DFT results

According to r²SCAN, an H atom (neighbours Zn at 1.69 Å (which has 3 O), Ga at 1.76 Å (4 O); nearest O at 2.56 and 2.65 Å) at an O vacancy holding one H (charge 0; as H on metal; the missing O was bonded to 1 In, 1 Ga and 1 Zn; nearest metals Ga at 1.9 Å, Zn at 2.0 Å, In at 2.1 Å, In at 3.2 Å and In at 3.2 Å) in In-Ga-Zn oxide (amorphous, 2:3:1 metal atomic ratio) (remark: not checked against measurements; a learned potential made the glass; it may ionize in a larger cell; this form is never the stable one in HSE06) has a ¹H isotropic hyperfine coupling constant of 64 MHz, a ¹H hyperfine interaction along the principal axis of weakest coupling of 57.1 MHz, an intermediate-magnitude principal value of the ¹H hyperfine tensor of 58.9 MHz and a principal ¹H hyperfine coupling constant of greatest magnitude of 75.9 MHz.